HSE06 gives O vacancy in monoclinic HfO2(010) stack with TiN(001) electrodes and 3.7 extra O per nm² (in m-HfO2, 4.7 Å from the outermost atomic plane of the electrode at interface 1, coordinated by 3 Hf, 9.4×10¹³ cm⁻²) (remark: one site in one model; the charge is unsure) a charge state q(EF = EF,electrode) of 2 e.